First-principles data

| Compound | Symmetry | Functional | Computed band-gap energy [eV] |
|---|---|---|---|
| Ba₂HfNbO₆ | Fm3̄m | HSE12 | 0.00 |